Simulation summary

PW91 gives Pb3Ca2Ge3 (space group P-4m2, #115) a DOS within ~0.2 eV of EF of 0.357 states/eV per atom.

DFT (PBE) predicts that Ni3Pt3Fe2 (space group P4mm, #99) has a DOS within ~0.2 eV of EF of 0.851 states/eV per atom, a spin polarization around the Fermi energy of -55.34 % and a maximum local spin moment of 3.064 Bohr magnetons.

DFT (PBEsol) predicts that WNbCN (space group Pmm2, #25) (-4.5% biaxial strain in the (010) plane) has a DOS within ~0.2 eV of EF of 0.134 states/eV per atom, an E(ε) − E(0) of 116.5 meV/atom and a mean in-plane normal stress in the tension-positive convention of -40.43 GPa.

rev-vdW-DF2 predicts that TiSeTe (space group P-6m2, #187) (on the lattice of MoSeTe) has a DOS within ~0.2 eV of EF of 0.711 states/eV per atom.

DFT (PBEsol) predicts that NbP (space group P-6m2, #187) (on the lattice of MoP) has a DOS within ~0.2 eV of EF of 0.287 states/eV per atom, an average electron speed at the Fermi level of 3.733 10⁵ m/s, a GH of 133.4 GPa, a VRH Young's modulus of 347.3 GPa, an elastic stiffness c11 of 354.8 GPa and an elastic stiffness c12 of 211.9 GPa.

DFT (r2SCAN) gives B2 PtTi (space group Pm-3m, #221) a DOS within ~0.2 eV of EF of 1.314 states/eV per atom.

DFT (PBEsol) predicts that Al2CaC2 (space group P2/m, #10) has a DOS within ~0.2 eV of EF of 0.264 states/eV per atom.

RPBE gives VBC (space group P-6m2, #187) (+2.4% biaxial strain in the (11-20) plane, other dimensions held) a DOS within ~0.2 eV of EF of 0.630 states/eV per atom and an average electron speed at the Fermi level of 4.028 10⁵ m/s.

r2SCAN+rVV10 predicts that PtIrGe (space group F-43m) has a DOS within ~0.2 eV of EF of 0.298 states/eV per atom and an average electron speed at the Fermi level of 10.35 10⁵ m/s.

DFT (PBEsol) predicts that Ni2GdSi2 (space group I4/mmm, #139) has a DOS within ~0.2 eV of EF of 0.668 states/eV per atom, a spin polarization around the Fermi energy of -11.97 % and a maximum local spin moment of 6.812 Bohr magnetons.

DFT (PBE) predicts that ordered CuTe0.5Se0.5 (space group P-6m2, #187) (-2% biaxial strain in the (0001) plane) has a DOS within ~0.2 eV of EF of 0.579 states/eV per atom, an E(ε) − E(0) of 4.460 meV/atom and a mean in-plane normal stress in the tension-positive convention of -1.684 GPa.

DFT (PBE) predicts that TiReFeIr (space group P4mm) (remark: doubtful) has a DOS within ~0.2 eV of EF of 0.643 states/eV per atom, an average electron speed at the Fermi level of 3.088 10⁵ m/s, a spin polarization around the Fermi energy of -37.47 % and a maximum local spin moment of 1.910 Bohr magnetons.

DFT (r2SCAN) gives Zn2SrGe2 (space group I4/mmm, #139) a DOS within ~0.2 eV of EF of 0.177 states/eV per atom.

DFT (r2SCAN) gives Ti2V2GeSi (space group P4mm) (on the lattice of Hf2V2GeSi) a DOS within ~0.2 eV of EF of 0.591 states/eV per atom.

LAK gives zinc-blende BiIn (remark: doubtful) a DOS within ~0.2 eV of EF of 0.031 states/eV per atom.

DFT (PBEsol) predicts that NiSi2 (space group I4/mmm, #139) has a DOS within ~0.2 eV of EF of 0.547 states/eV per atom, an average electron speed at the Fermi level of 6.245 10⁵ m/s and an E − E_fluorite of 389.5 meV/atom.

DFT (PBE) gives Sn2Al2Pd (space group P-3m1, #164) a DOS within ~0.2 eV of EF of 0.412 states/eV per atom.

PBE+D3(BJ) predicts that ordered GaTe0.5Se0.5 (space group Cm, #8) has a DOS within ~0.2 eV of EF of 0.016 states/eV per atom.

DFT (PBEsol) gives AlCuAg (space group Imm2, #44) a DOS within ~0.2 eV of EF of 0.223 states/eV per atom, an average electron speed at the Fermi level of 11.03 10⁵ m/s, a GH of 37.71 GPa, a VRH Young's modulus of 103.1 GPa, a ν (Hill average) of 0.367 and a longitudinal wave velocity of the polycrystalline aggregate of 4.800 km s⁻¹.

DFT (PBE) predicts that NiZr2 (space group I4/mcm, #140) has a DOS within ~0.2 eV of EF of 1.023 states/eV per atom.

DFT (PBE) gives AlCo (space group P-3m1, #164) a DOS within ~0.2 eV of EF of 0.825 states/eV per atom, a spin polarization around the Fermi energy of -47.92 % and a maximum local spin moment of 1.839 Bohr magnetons.

DFT (PBE) predicts that In3Au (space group I4/mmm, #139) has a DOS within ~0.2 eV of EF of 0.413 states/eV per atom and an average electron speed at the Fermi level of 12.73 10⁵ m/s.

DFT (PBE) gives Hf4WC5 (space group R-3m) (+1.6% uniaxial strain along [0001]) a DOS within ~0.2 eV of EF of 0.189 states/eV per atom, an E(ε) − E(0) of 4.339 meV/atom and a σ (uniaxial, tension positive) of 7.458 GPa.

revPBE gives AlZnRe2Mo2 (space group Cm, #8) (+3.6% biaxial strain in the (100) plane, other dimensions held) a DOS within ~0.2 eV of EF of 0.580 states/eV per atom.